Computed values

| Formula | Space group | System | Theory | Result |
|---|---|---|---|---|
| orthorhombic Al₂ScLaO₆ | Imm2 | -1.6% biaxial strain in the (001) plane | r²SCAN | CBM effective mass 1.66 m₀ |
| tetragonal TiZnN₂ | I4̄2d | - | DD-RSH-CAM | calculated energy band gap 3.08 eV |
| trigonal ordered TiS₁.₅Te₀.₅ | P3m1 | - | HSE12s | electronic DOS in a window of about ±0.2 eV centered on the Fermi energy 0.238 states/eV per atom |
| tetragonal AlCa₂LiSe₄ | I4̄ | - | PET-MAD-S 1.6 (machine-learned potential) | second-order elastic constant C44 16.59 GPa; Hill-averaged Poisson ratio 0.369; longitudinal sound velocity vl (polycrystalline) 3.937 km s⁻¹; transverse elastic wave velocity in the polycrystal 1.791 km s⁻¹; θD from the mean sound velocity 196.3 K |
| rhombohedral VNa₃Te₄ | R3m | at 1.5 GPa | MACE-MPA-0+D3(BJ) (machine-learned potential) | cell volume per atom 27.1 Å³/atom |
| tetragonal Ru₂MoNb₃ | P4/mmm | -1% biaxial strain in the (001) plane | PBEsol | electronic DOS in a window of about ±0.2 eV centered on the Fermi energy 0.794 states/eV per atom; E_strained − E_unstrained 4.262 meV per atom; average of the two in-plane principal stresses (tension taken as positive) -3.922 GPa |
| orthorhombic MoInN₂ | Pmm2 | - | HSE06 | calculated energy band gap 0.00 eV |
| trigonal BiRb₃As₆Se₁₂ | P3̄ | - | r²SCAN | cell volume per atom 31.7 Å³/atom |
| tetragonal Li₅PTe | P4/mmm | - | LDA | cell volume per atom 16.2 Å³/atom |
| trigonal CoCdCsH₆ | P312 | - | r²SCAN | formation energy per atom -0.12 eV atom⁻¹ |
| tetragonal NiY₅Se₄ | I4/m | +2.4% biaxial strain in the (001) plane, other dimensions held | r²SCAN | electronic DOS in a window of about ±0.2 eV centered on the Fermi energy 0.714 states/eV per atom; E_strained − E_unstrained 13.66 meV per atom; average of the two in-plane principal stresses (tension taken as positive) 3.461 GPa |
| triclinic KPH | P1 | +3% uniaxial strain along [100], other dimensions held | evGW0@r2SCAN | calculated energy band gap 4.09 eV |
| trigonal Ga₂Ag₂ScSr | P3̄m1 | - | PBEsol | bulk modulus B 63 GPa |
| orthorhombic Ru₆TaTi₅ | Cmmm | - | r²SCAN | cell volume per atom 14.7 Å³/atom |
| cubic Pt₁₂Mo | Im3̄ | - | PBEsol+DMFT | largest long-lived d-shell local moment in the paramagnetic state 0.102 μB; maximum equal-time d-shell moment 1.755 μB; effective mass enhancement 1.004 |
| trigonal ordered In₀.₅Ga₀.₅P | P3m1 | -1.5% biaxial strain in the (0001) plane | PET-OMAD-S (machine-learned potential) | cell volume per atom 22.2 Å³/atom |